Compound, Symmetry, Case, Theory, D(E) averaged from about 0.2 eV below to about 0.2 eV above E_F [states/eV per atom], Spin polarization near E_F [%], max. atomic spin moment m_s [Bohr magnetons]
cubic MnCu2Ga, "Fm-3m, #225", input cell with Fm-3m symmetry, hybrid DFT (HSE06), 0.234, -10.90, 4.153